First-principles data

Within DFT (r2SCAN), wz-AlN:Sr,Sn with 8.33% Sr and 8.33% Sn as percentages of all cation sites (stress-free, one quasi-random Al40Sr4Sn4N48 cell, lowest unconstrained path found for polarization reversal in 48 formula units) (remark: not checked against measurements) is found to have a polarization reversal barrier of 66.5 meV per formula unit.
Within r²SCAN+rVV10, wz-GaN:Be,Hf with 8.33% Be and 8.33% Hf as percentages of all cation sites (stress-free, one quasi-random Ga40Be4Hf4N48 cell, lowest unconstrained path found for polarization reversal in 48 formula units) (remark: not checked against measurements) is found to have a polarization reversal barrier of 100.8 meV per formula unit.
wurtzite GaN with 8.33% Cr on the cation sublattice (stress-free, one quasi-random Ga44Cr4N48 cell, uniform polarization reversal through the layered hexagonal structure) was studied in DFT (r2SCAN) (remark: not checked against measurements), where its polarization reversal barrier equals 411.9 meV per formula unit and its end-point energy difference of the switching path (final minus initial) at fixed dopant arrangement equals 0.0 meV per formula unit.
S-for-anion substituted Pca21 ZrO2, 1.56% of the anion sites (stress-free, Zr32O63S cell, uniform polarization reversal with the polar and spacer layers swapping roles) was studied in DFT (PBEsol) (remark: not checked against measurements; the saddle didn't fully converge), where its polarization reversal barrier equals 53.1 meV per formula unit.
polar orthorhombic (Pca21) HfO2 with Sc on 6.25% of the cation sites and compensating vacancies on 1.56% of the O sites ((111) film at 0% biaxial strain, one quasi-random Hf30Sc2O63 cell, uniform polarization reversal with oxygen crossing the cation planes, through Pbcm) was studied in HSE06 on r²SCAN+rVV10 geometries (remark: not checked against measurements), where its polarization reversal barrier equals 193.3 meV per formula unit.
Within DFT (r2SCAN), polar orthorhombic (Pca21) ZrO2 ((101) film at +2% biaxial strain, uniform polarization reversal with oxygen crossing the cation planes, through Pbcm) (remark: not checked against measurements) is found to have a polarization reversal barrier of 175.0 meV per formula unit and a spontaneous polarization P_s (half the switched charge along c) of 72.2 μC/cm².
polar Pca2₁ HfO2 with cation-site fractions of 6.25% La and 6.25% Nb ((001) film at -2% biaxial strain, one quasi-random Hf28La2Nb2O64 cell, uniform polarization reversal through the tetragonal structure) was studied in DFT (PBEsol) (remark: not checked against measurements), where its polarization reversal barrier equals 49.9 meV per formula unit, its end-point energy difference of the switching path (final minus initial) at fixed dopant arrangement equals -6.5 meV per formula unit and its spontaneous polarization P_s (half the switched charge along c) equals 57.8 μC/cm².
Within DFT (PBEsol), polar orthorhombic (Pca21) HfO2 with La on 12.5% of the cation sites and compensating vacancies on 3.12% of the O sites ((001) film at +2% biaxial strain, one quasi-random Hf28La4O62 cell, uniform polarization reversal with oxygen crossing the cation planes, through Pbcm) (remark: not checked against measurements; the polar phase is strongly distorted; includes an atom's hop to another site) is found to have a polarization reversal barrier of 172.4 meV per formula unit, an end-point energy difference of the switching path (final minus initial) at fixed dopant arrangement of 43.9 meV per formula unit and a spontaneous polarization P_s (half the switched charge along c) of 78.0 μC/cm².
Within DFT-LDA, polar orthorhombic (Pca21) ZrO2 with Er on 6.25% of the cation sites and compensating vacancies on 1.56% of the O sites ((001) film at -2% biaxial strain, one quasi-random Zr30Er2O63 cell, lowest unconstrained path found for polarization reversal in 32 formula units) (remark: not checked against measurements) is found to have a polarization reversal barrier of 16.8 meV per formula unit.
wz-AlN:Ca,Si with 16.7% Ca and 16.7% Si as percentages of all cation sites ((0001) film at +2% biaxial strain, one quasi-random Al32Ca8Si8N48 cell, uniform polarization reversal through the layered hexagonal structure) was studied in DFT (r2SCAN) (remark: not checked against measurements), where its polarization reversal barrier equals 373.9 meV per formula unit, its end-point energy difference of the switching path (final minus initial) at fixed dopant arrangement equals -5.4 meV per formula unit and its spontaneous polarization P_s (half the switched charge along c) equals 118.7 μC/cm².
Sn-substituted Pca2₁ HfO2, 6.25% of cation sites ((001) film at -2% biaxial strain, one quasi-random Hf30Sn2O64 cell, uniform polarization reversal with oxygen crossing the cation planes, through Pbcm) was studied in DFT (PBEsol) (remark: not checked against measurements), where its polarization reversal barrier equals 143.1 meV per formula unit, its end-point energy difference of the switching path (final minus initial) at fixed dopant arrangement equals 0.2 meV per formula unit and its spontaneous polarization P_s (half the switched charge along c) equals 67.8 μC/cm².
polar Pca2₁ Hf0.5Zr0.5O2 with cation-site fractions of 6.25% Ba and 12.5% Nb (stress-free, one quasi-random Hf13Zr13Nb4Ba2O64 cell, lowest unconstrained path found for polarization reversal in 32 formula units) was studied in r²SCAN+rVV10 (remark: not checked against measurements; the saddle is unconfirmed), where its polarization reversal barrier equals 14.5 meV per formula unit.
polar orthorhombic (Pca21) Hf0.5Zr0.5O2 with Ba on 3.12% of the cation sites and compensating vacancies on 1.56% of the O sites ((001) film at 0% biaxial strain, one quasi-random Zr16Hf15BaO63 cell, lowest unconstrained path found for polarization reversal in 32 formula units) was studied in r²SCAN+rVV10 (remark: not checked against measurements; the path passes a structure below both polar states), where its polarization reversal barrier equals 29.4 meV per formula unit.
polar orthorhombic (Pca21) ZrO2 with Ga on 6.25% of the cation sites and compensating vacancies on 1.56% of the O sites ((001) film at 0% biaxial strain, one quasi-random Zr30Ga2O63 cell, lowest unconstrained path found for polarization reversal in 32 formula units) was studied in r²SCAN+rVV10 (remark: not checked against measurements), where its polarization reversal barrier equals 22.7 meV per formula unit.
polar orthorhombic (Pca21) Hf0.75Zr0.25O2 with Sc on 12.5% of the cation sites and compensating vacancies on 3.12% of the O sites (stress-free, one quasi-random Hf21Zr7Sc4O62 cell, uniform polarization reversal with oxygen crossing the cation planes, through Pbcm) was studied in r²SCAN+rVV10 (remark: not checked against measurements), where its polarization reversal barrier equals 185.9 meV per formula unit, its end-point energy difference of the switching path (final minus initial) at fixed dopant arrangement equals 14.8 meV per formula unit and its spontaneous polarization P_s (half the switched charge along c) equals 72.9 μC/cm².
Within DFT-LDA, polar Pca2₁ Hf0.5Zr0.5O2 with cation-site fractions of 6.25% Al and 3.12% W (stress-free, one quasi-random Zr15Hf14Al2WO64 cell, uniform polarization reversal with oxygen crossing the cation planes, through Pbcm) (remark: not checked against measurements) is found to have a polarization reversal barrier of 144.9 meV per formula unit, an end-point energy difference of the switching path (final minus initial) at fixed dopant arrangement of 11.0 meV per formula unit and a spontaneous polarization P_s (half the switched charge along c) of 72.9 μC/cm².
polar orthorhombic (Pca21) HfO2 with N on 3.12% of the anion sites and compensating vacancies on 1.56% of the O sites ((111) film at +2% biaxial strain, Hf32O61N2 cell, uniform polarization reversal with oxygen crossing the cation planes, through Pbcm) was studied in r²SCAN+rVV10 (remark: not checked against measurements), where its polarization reversal barrier equals 186.3 meV per formula unit, its end-point energy difference of the switching path (final minus initial) at fixed dopant arrangement equals 16.8 meV per formula unit, its spontaneous polarization P_s (half the switched charge along c) equals 70.8 μC/cm² and its out-of-plane P_s equals 40.3 μC/cm².
polar Pca2₁ ZrO2 with cation-site fractions of 6.25% Ca and 12.5% Ta (stress-free, one quasi-random Zr26Ta4Ca2O64 cell, uniform polarization reversal with oxygen crossing the cation planes, through Pbcm) was studied in r²SCAN+rVV10 (remark: not checked against measurements), where its polarization reversal barrier equals 129.5 meV per formula unit, its end-point energy difference of the switching path (final minus initial) at fixed dopant arrangement equals 3.1 meV per formula unit and its spontaneous polarization P_s (half the switched charge along c) equals 68.9 μC/cm².
Within DFT (r2SCAN), wurtzite GaN with Ca on 4.17% of the cation sites and Ge on 4.17% of the cation sites (stress-free, one quasi-random Ga44Ca2Ge2N48 cell, lowest unconstrained path found for polarization reversal in 48 formula units) (remark: not checked against measurements) is found to have a polarization reversal barrier of 105.2 meV per formula unit.
Within DFT-LDA, polar Pca2₁ ZrO2 with cation-site fractions of 3.12% Ca and 3.12% W (stress-free, one quasi-random Zr30CaWO64 cell, uniform polarization reversal with oxygen crossing the cation planes, through Pbcm) (remark: not checked against measurements) is found to have a polarization reversal barrier of 130.5 meV per formula unit, an end-point energy difference of the switching path (final minus initial) at fixed dopant arrangement of 0.0 meV per formula unit and a spontaneous polarization P_s (half the switched charge along c) of 66.6 μC/cm².
polar orthorhombic (Pca21) Hf0.5Zr0.5O2 with Be on 3.12% of the cation sites and compensating vacancies on 1.56% of the O sites ((001) film at 0% biaxial strain, one quasi-random Zr16Hf15BeO63 cell, uniform polarization reversal through the tetragonal structure) was studied in HSE06 on r²SCAN+rVV10 geometries (remark: not checked against measurements; the tetragonal structure is distorted), where its polarization reversal barrier equals 41.3 meV per formula unit.
Ti-substituted Pca2₁ Hf0.5Zr0.5O2, 12.5% of cation sites ((111) film at +2% biaxial strain, one quasi-random Hf14Zr14Ti4O64 cell, uniform polarization reversal with the polar and spacer layers swapping roles) was studied in DFT-LDA (remark: not checked against measurements), where its polarization reversal barrier equals 67.8 meV per formula unit, its end-point energy difference of the switching path (final minus initial) at fixed dopant arrangement equals -1.3 meV per formula unit and its spontaneous polarization P_s (half the switched charge along c) equals 47.8 μC/cm².
Within DFT (PBEsol), polar orthorhombic (Pca21) HfO2 with Y on 12.5% of the cation sites and compensating vacancies on 3.12% of the O sites ((111) film at 0% biaxial strain, one quasi-random Hf28Y4O62 cell, uniform polarization reversal through the tetragonal structure) (remark: not checked against measurements; the tetragonal structure is distorted) is found to have a polarization reversal barrier of 37.3 meV per formula unit, an end-point energy difference of the switching path (final minus initial) at fixed dopant arrangement of 32.8 meV per formula unit and a spontaneous polarization P_s (half the switched charge along c) of 38.0 μC/cm².
wurtzite GaN with 33.3% Lu on the cation sublattice ((0001) film at +2% biaxial strain, one quasi-random Ga32Lu16N48 cell, lowest unconstrained path found for polarization reversal in 48 formula units) was studied in DFT-LDA (remark: not checked against measurements), where its polarization reversal barrier equals 67.7 meV per formula unit.